Computed values

Compound & Symmetry & Case & Theory & Surface energy [J/m^2] \\
\hline
(100)-oriented orthorhombic MgNi2AgGe2 surface & Pmn21, no. 31 & 8.1 Å slab & PBE & 1.1 \\